{"formula": "Ag3 La1 Sb2", "sg": "P-3m1", "case": "shear strain of +2.25% between the [1-100] and [11-20] directions", "xc": "vdW-DF2", "strain energy per atom [meV atom⁻¹]": 1.181, "shear stress σs [GPa]": 0.591}
{"formula": "Ce1 Cu1 O3", "sg": "R-3c", "xc": "SevenNet-l3i5 (machine-learned potential)", "cell volume per atom [Å³/atom]": 11.7}
{"formula": "As2 O2 Se1", "sg": "I4/mmm", "xc": "PBEsol+D3(BJ)", "density of states N(E) averaged over approximately EF ± 0.2 eV [states/eV per atom]": 0.066}
{"formula": "Ni1 Pd1 Se4 Sr2", "sg": "C2/m", "xc": "PET-OMat-S (machine-learned potential)", "formation energy per atom [eV atom⁻¹]": -1.06}